Calculated properties

CoFe3NiPd(010) (Amm2, no. 38), 3.6-Å-thick slab by DFT (LDA) => nearest-neighbor distance averaged over all atoms 2.369 Å, film thickness t from the outermost nuclear positions 2.626 Å, shortest interatomic distance 2.297 Å
CsCl-type IRb(110), 9.2-Å-thick slab by DFT (PBEsol) => nearest-neighbor distance averaged over all atoms 3.735 Å, film thickness t from the outermost nuclear positions 6.182 Å, shortest interatomic distance 3.699 Å
HgZnS2 (R3m), (11-20) surface, 7.9 Å film by DFT (r2SCAN) => nearest-neighbor distance averaged over all atoms 2.341 Å, film thickness t from the outermost nuclear positions 6.724 Å, shortest interatomic distance 2.270 Å
S6Sn2Ti (C2/m, no. 12), nanosheet, 1L by PBE+D3(BJ) => nearest-neighbor distance averaged over all atoms 2.504 Å, thickness t measured between outermost atomic centres 2.983 Å, cell length a 3.569 Å, cell parameter along the b axis 18.76 Å
CHfNZr(100) (Pmn21, no. 31), 4.8-Å-thick slab by DFT (PBE) => nearest-neighbor distance averaged over all atoms 2.106 Å, film thickness t from the outermost nuclear positions 3.178 Å, shortest interatomic distance 2.030 Å
CoFeNi(001) (P2/m, no. 10), 6.1-Å-thick slab by DFT (PBE) => nearest-neighbor distance averaged over all atoms 2.457 Å, film thickness t from the outermost nuclear positions 4.060 Å, shortest interatomic distance 2.452 Å
BrIn2P (Pmn21, no. 31), nanosheet, 1L by PBE+D3(BJ) => nearest-neighbor distance averaged over all atoms 2.666 Å, thickness t measured between outermost atomic centres 9.525 Å, cell length a 3.847 Å, cell parameter along the b axis 5.431 Å
ordered Hf0.5Zr0.5N(11-20) (P-6m2, no. 187), 9.4-Å-thick slab by DFT (PBEsol) => nearest-neighbor distance averaged over all atoms 2.170 Å, film thickness t from the outermost nuclear positions 7.857 Å, shortest interatomic distance 2.065 Å
CuTe(110) (Fm-3m, no. 225), 3.8-Å-thick slab by DFT (PBEsol) => nearest-neighbor distance averaged over all atoms 2.540 Å, film thickness t from the outermost nuclear positions 2.096 Å, shortest interatomic distance 2.540 Å
C3TaZr2(001) (I4/mmm, no. 139), 13.8-Å-thick slab by DFT (PBEsol) => nearest-neighbor distance averaged over all atoms 2.210 Å, film thickness t from the outermost nuclear positions 11.30 Å, shortest interatomic distance 2.176 Å
GaIn5SeTe5, nanosheet by DFT (PBEsol) => nearest-neighbor distance averaged over all atoms 2.716 Å, thickness t measured between outermost atomic centres 5.662 Å, cell length a 4.181 Å, cell parameter along the b axis 21.71 Å, average distance from Se to its 3 nearest neighbors 2.598 Å, average distance from Te to its 3 nearest neighbors 2.809 Å
ordered Hf0.5Ti0.5O2(001) (C2/m, no. 12), 7.2-Å-thick slab by DFT (PBEsol) => nearest-neighbor distance averaged over all atoms 1.915 Å, film thickness t from the outermost nuclear positions 5.830 Å, shortest interatomic distance 1.795 Å
CoGeRuSi(100) (P21, no. 4), 13.9-Å-thick slab by DFT (PBEsol) => nearest-neighbor distance averaged over all atoms 2.328 Å, film thickness t from the outermost nuclear positions 12.88 Å, shortest interatomic distance 2.264 Å
Be4CdS3Se2(11-20) (R3m, no. 160), 3.6-Å-thick slab by DFT (r2SCAN) => nearest-neighbor distance averaged over all atoms 2.078 Å, film thickness t from the outermost nuclear positions 2.711 Å, shortest interatomic distance 1.998 Å
SeTi(001) (Pnma, no. 62), 6.2-Å-thick slab by DFT (PBEsol) => nearest-neighbor distance averaged over all atoms 2.525 Å, film thickness t from the outermost nuclear positions 5.114 Å, shortest interatomic distance 2.507 Å
LiGaS2 (P-3m1), (10-10) surface, 15.3 Å film by DFT (PBEsol) => nearest-neighbor distance averaged over all atoms 2.464 Å, film thickness t from the outermost nuclear positions 14.41 Å, shortest interatomic distance 2.348 Å